DFT results

[AM05] Pt2PdGe4 in R-3m, (11-20) surface, 6.0 Å film (remark: doubtful: it includes the strain energy of another functional's geometry): specific surface energy = 1.04 J/m²
[HSE06] TlGaO₂(010) surface in Ima2, 4.0 Å slab: specific surface energy = 0.75 J/m²
[HISS] BaY₃Ru(101̄0) surface in P6₃/mmc, 20.2 Å slab (remark: doubtful: it includes the strain energy of another functional's geometry): specific surface energy = 0.55 J/m²
[HSEsol] LaNi₂SnP(100) surface in P4/nmm, 8.5 Å slab (remark: doubtful: it includes the strain energy of another functional's geometry): specific surface energy = 1.24 J/m²
[PET-OMat-S (machine-learned potential)] V₂MoMn(110) surface in Fm3̄m, 8.3 Å slab: specific surface energy = 2.80 J/m²
[PBEsol] SrNiCu₂(112̄0) surface in R3̄m, 6.2 Å slab: specific surface energy = 1.27 J/m²
[MACE-MPA-0 (machine-learned potential)] Cd₂HgTe₃(010) surface in Imm2, 13.8 Å slab: specific surface energy = 0.17 J/m²
[r²SCAN] Hf3Zr2N4 in C2/m, (110) surface, 12.1 Å film: specific surface energy = 2.64 J/m²
[PET-OMat-S (machine-learned potential)] Ag₂Al(010) surface in P2₁/m, 6.0 Å slab: specific surface energy = 0.84 J/m²
[HSE06] RhCoCu2Al6 in P3m1, (11-20) surface, 6.1 Å film (remark: doubtful: it includes the strain energy of another functional's geometry): specific surface energy = 1.61 J/m²
[HSE06] BaAg2InSe4 in I-42m, (100) surface, 10.8 Å film (remark: doubtful: it includes the strain energy of another functional's geometry): specific surface energy = 0.35 J/m²
[r²SCAN] WCrB(100) surface in Immm, 9.1 Å slab: specific surface energy = 4.22 J/m²
[EAM (force field)] AgCu₆(112̄0) surface in R3̄, 3.4 Å slab: specific surface energy = 1.42 J/m²
[r²SCAN] Nb₂Rh₅Pt₅(100) surface in C2/m, 15.6 Å slab: specific surface energy = 2.38 J/m²
[HSE03] SrAuAs in I41md, (110) surface, 7.7 Å film (remark: doubtful: it includes the strain energy of another functional's geometry): specific surface energy = 0.57 J/m²
[vdW-DF3-opt2] InGa4Bi in P6/mmm, (11-20) surface, 9.5 Å film (remark: doubtful: it includes the strain energy of another functional's geometry): specific surface energy = 0.50 J/m²